{"compound": "hcp Fe", "space_group": "P6₃/mmc, No. 194", "system": "(0001) facet", "method": "DFT-r2SCAN", "E_vac − EF [eV]": 5.0, "experiment": "Fe (Im-3m): work function = 4.63 eV (approximate, surface-state dependent, photoelectric effect)"}
{"compound": "IrSn₃", "space_group": "Cmce, No. 64", "system": "(3 1 1) facet", "method": "DFT-r2SCAN", "E_vac − EF [eV]": 4.2}